{"compound": "As3Cd4Cs", "space_group": "R-3m", "method": "PET-OMAD-S (machine-learned potential)", "E_form [eV/atom]": -0.2}
{"compound": "In3P2As", "space_group": "I-4m2", "method": "MACE-MPA-0 (machine-learned potential)", "E_form [eV/atom]": -0.2}
{"compound": "Al2N5Sc3", "space_group": "Immm", "method": "DFT-LDA", "remark": "doubtful: it includes the strain energy of another functional's geometry", "E_form [eV/atom]": -2.0}
{"compound": "Cl4N4SnTiZr2", "space_group": "Fmm2", "method": "r²SCAN+rVV10", "E_form [eV/atom]": -1.6}
{"compound": "Sn3SSe5", "space_group": "Cm", "system": "sheet, 1 layer", "method": "r²SCAN+rVV10", "remark": "doubtful: it includes the strain energy of another functional's geometry", "E_form [eV/atom]": -0.4}
{"compound": "MoSi6W2", "space_group": "C222", "method": "DFT (r2SCAN)", "remark": "doubtful: it includes the strain energy of another functional's geometry", "E_form [eV/atom]": -0.3}
{"compound": "LuCuAuIn", "space_group": "F-43m", "method": "DFT (PBE)", "E_form [eV/atom]": -0.5}
{"compound": "B27 iron monoboride", "method": "DFT-LDA", "remark": "doubtful: it includes the strain energy of another functional's geometry", "E_form [eV/atom]": -0.5, "experiment": "formation enthalpy -71.2 kJ/mol (orthorhombic)"}